compound; symmetry; theory; effective Bohr radius of the Mott-Wannier exciton [Å]; Wannier–Mott exciton Rydberg energy Ry* [eV]
Cu2HgTeI2; No. 36; the Wannier-Mott model (on r2SCAN's masses and permittivity); 17.2; 0.057
BaSrCdSb2 (barium strontium cadmium antimonide); No. 36; the Wannier-Mott model (on r2SCAN's masses and permittivity); 44.6; 0.016
InF (indium fluoride); No. 63; the Wannier-Mott model (on r2SCAN's masses and permittivity); 11.3; 0.104
HgZn2S3; Cmc21; the Wannier-Mott model (on r2SCAN's masses and permittivity); 30.0; 0.038
CsCu3Te2 (cesium copper telluride); No. 12; the Wannier-Mott model (on r2SCAN's masses and permittivity); 30.8; 0.029
Ca2CdAs2 (calcium cadmium arsenide); No. 36; the Wannier-Mott model (on r2SCAN's masses and permittivity); 48.7; 0.016
Li3As (lithium arsenide); No. 194; the Wannier-Mott model (on r2SCAN's masses and permittivity); 21.2; 0.052
Cu3HgTeI3; No. 20; the Wannier-Mott model (on r2SCAN's masses and permittivity); 31.0; 0.032
LiBaAs (lithium barium arsenide); No. 187; the Wannier-Mott model (on r2SCAN's masses and permittivity); 34.9; 0.026
Li2ZnGe; F-43m; the Wannier-Mott model (on r2SCAN's masses and permittivity); 268.9; 0.001
TlCl (thallium chloride); No. 63; the Wannier-Mott model (on r2SCAN's masses and permittivity); 9.7; 0.163
chalcopyrite CuGaS2; -; the Wannier-Mott model (on r2SCAN's masses and permittivity); 30.4; 0.032